First-principles data

SrBi2TiO6 (R3) by BEEF-vdW => mean electron mass 1.94 m_e
AgGeSeF (P4/nmm) by DFT-LDA => mean electron mass 0.58 m_e
Ba2ZnS3 (Pnma), +1.6% biaxial strain parallel to (001) by HSE06 hybrid DFT => mean electron mass 0.56 m_e
Hg3HfSe2Br6 (P21/c) by r2SCAN meta-GGA => mean electron mass 0.48 m_e
GaInO3 (P2/m) by r2SCAN meta-GGA => mean electron mass 0.28 m_e
elemental sulfur (S) (P21/c), -1% biaxial strain parallel to (010) by rev-vdW-DF2 (remark: doubtful) => mean electron mass 1.49 m_e
Hf3Si3N8 (C2) by TASK => mean electron mass 0.68 m_e
LaCuF6 (R-3m) by TASK (remark: doubtful) => mean electron mass 1.41 m_e